BeS2SeZn2 (P3m1) by GLLB-SC -> mean electron mass 0.21 electron masses
AlN3Sc2 (Immm), (001) in-plane biaxial strain of -0.5% by MS2 (remark: doubtful) -> mean electron mass 0.33 electron masses
LiCd5O3F5 (R3m), -1% biaxial strain in the (0001) plane by GGA-PBEsol -> mean electron mass 0.25 electron masses
O4SiSn (Cmmm), [001]–[010] shear strain: +4.5% by DFT-LDA -> mean electron mass 0.30 electron masses
CsLaMoO5 (P4/nmm), at a pressure of 3 GPa by GGA-PBE (remark: doubtful) -> mean electron mass 6.67 electron masses
Al5Ga3N8 (Cm), -1.5% biaxial strain in (001), no Poisson relaxation by GGA-PBEsol -> mean electron mass 0.28 electron masses
Ga3In2P5 (R3m) by DFT-LDA -> mean electron mass 0.08 electron masses
Al2As2InSb (Cm) by LAK -> mean electron mass 0.10 electron masses
SnSb2O6 (R3) by r2SCAN+rVV10 -> mean electron mass 1.18 electron masses
YSc2InN4 (Cccm) by GGA-PBEsol -> mean electron mass 0.27 electron masses
MoSe4W, 2D slab, strained +1% along both in-plane axes by GGA-PBE -> mean electron mass 0.40 electron masses
PbSeTeZn (R3m) by r²SCAN -> mean electron mass 0.23 electron masses
cubic AsGa, [110]–[001] shear strain: +3% by DFT-LDA -> mean electron mass 0.02 electron masses [experiment: unstrained AsGa (zinc blende, F-43m): electron mass = 0.067 m_e (0 K)]
AlIn2O6Sc (R3) by GGA-PBEsol -> mean electron mass 0.30 electron masses
wurtzite MgTe (P63mc), -3% biaxial strain in the (10-10) plane by r2SCAN+SOC -> mean electron mass 0.19 electron masses
Bi5S9Sb, 2D slab by optB88-vdW -> mean electron mass 0.16 electron masses
MoSeTe (P-6m2), P-6m2 configuration, 7% heteroatomic pairs by GLLB-SC -> mean electron mass 0.64 electron masses
BaO6SrZr2 (Fm-3m) by GGA-PBE -> mean electron mass 0.51 electron masses
O7P2Pb2 (P21/c), +4.5% biaxial strain in (001), no Poisson relaxation by GGA-PBE -> mean electron mass 1.01 electron masses
pyrochlore Hg2O7Ta2 by GGA-PBEsol -> mean electron mass 0.20 electron masses
KO3Ta (Pm-3m), (001) in-plane biaxial strain of -2% by GGA-PBEsol -> mean electron mass 0.38 electron masses [experiment: unstrained KO3Ta (perovskite, Pm-3m): electron mass = 0.8 m_e (density-of-states, Seebeck coefficient)]
LiCuHBr (R3m) by GGA-PBE -> mean electron mass 0.28 electron masses
Ga3InN4 (Cm), (100) in-plane biaxial strain of +0.5% by DFT-LDA -> mean electron mass 0.10 electron masses
BiLi2S4Sc (C2/m) by r²SCAN (remark: doubtful) -> mean electron mass 0.97 electron masses
Al2NP (P-6m2) by DFT-LDA -> mean electron mass 0.17 electron masses
GeO6Pb2Zr (Amm2), Amm2 configuration, 50% heteroatomic pairs by PBE+D3(BJ) -> mean electron mass 0.43 electron masses
Cd3PbTe4 (R3m) by GGA-PBE -> mean electron mass 0.16 electron masses
GeHfO8TiZr (I-4), +2.4% biaxial strain in (001), no Poisson relaxation by GGA-PBEsol -> mean electron mass 2.62 electron masses
AuO6ScSn2 (Pmm2) by GGA-PBEsol -> mean electron mass 0.27 electron masses
h-BN (P63/mmc), +2% [1-100] uniaxial strain by vdW-DF-cx -> mean electron mass 0.46 electron masses
GeC (R-3m), at 4.5 GPa by GFN1-xTB (tight binding) (remark: doubtful: it relaxed to a cell whose proportions differ from the given one's by over 8%) -> mean electron mass 0.40 electron masses
Cd2GaInO8Sc2 (C2/m), (010) in-plane biaxial strain of -3% by TASK -> mean electron mass 0.32 electron masses